First-principles data

rhombohedral Na$_{3}$AgS$_{2}$ (R$\bar{3}$c, rhombohedral), temperature: 300; DFT-r2SCAN; lattice contribution to the thermal conductivity at 300 K, maximized over direction (Boltzmann equation, r2SCAN functional): 2.76 W/(m·K); isotropic average of the lattice thermal conductivity tensor at 300 K without isotopic disorder (phonon Boltzmann equation, r2SCAN meta-GGA): 1.86 W/(m·K); r2SCAN BTE 4ph share of heat-carrying phonon scattering at T = 300 K: 8.6 %; r2SCAN BTE mean free path Λ$_{50}$ at 50% thermal conductivity accumulation at 300 K: 16.8 nm; lattice thermal conductivity along the a axis at 300 K from the Boltzmann transport equation with r2SCAN: 1.40 W/(m·K); b-axis κ$_{l}$ at T = 300 K obtained by solving the BTE with the r²SCAN functional: 1.40 W/(m·K)
tetragonal RbAu$_{3}$Sn$_{4}$ (P4/mmm, tetragonal); DFT-r2SCAN; formation energy: -0.18 eV atom⁻¹
monoclinic PdSiS$_{3}$ (C2/m, monoclinic); Meep, on r²SCAN with the gap of HSE06; extinction ratio of the wire grid at 365 nm: 8.9 dB; 365 nm transmittance as a wire-grid polarizer: 83 %
orthorhombic CuNb$_{2}$O$_{6}$; Boltzmann equation in r²SCAN+U (remark: without scattering by spins); lattice thermal conductivity anisotropy κ$_{max}$/κ$_{min}$ at 300 K (r2SCAN+U, BTE): 1.54; smallest principal value of the lattice thermal conductivity tensor at 300 K from the Boltzmann transport equation with r²SCAN+U: 3.32 W/(m·K); κ$_{l}$,avg (300 K, phonon BTE, r2SCAN+U): 4.47 W/(m·K); average lattice thermal conductivity at 300 K for a grain size of 50 nm (r2SCAN+U): 3.2 W/(m·K)
Sb2Te3 (C2/m); HSE06 with spin-orbit coupling; signed inversion gap at the HSE06 level (positive if normal, negative if inverted): 0.65 eV; bandgap calculated using HSE06 with SOC: 0.19 eV; topologically nontrivial band gap calculated with HSE06: 0.00 eV
scheelite-type SrMoO4 (I41/a); Meep, on r²SCAN with the gap of HSE06; extinction ratio of the wire grid at 248 nm: 0.2 dB; 248 nm transmittance as a wire-grid polarizer: 100 %
A15 Zr$_{3}$Au(221) (Pm$\bar{3}$n, cubic); DFT-r2SCAN; surface energy σ: 1.90 J/m²
Ba3WN3 (P63/m); DFT-r2SCAN; shear modulus of elasticity: 23 GPa; Young's modulus: 58 GPa
hexagonal V$_{2}$ZnC (P6$_{3}$/mmc, hexagonal); DFT-r2SCAN; room-temperature resistivity: 57.0 μΩ cm
hexagonal InTaSe$_{2}$ (P$\bar{6}$m2, hexagonal); r²SCAN+rVV10; bulk modulus B$_{0}$: 54 GPa
orthorhombic La$_{2}$Al$_{4}$O$_{9}$ (Pbam, orthorhombic); DFT-r2SCAN; bulk modulus B$_{0}$: 136 GPa
La3Ga5O12 (Ia-3d); Boltzmann equation in r²SCAN; mean fractional phonon linewidth ⟨Γ/ω⟩ at T = 300 K from r²SCAN: 1.9 %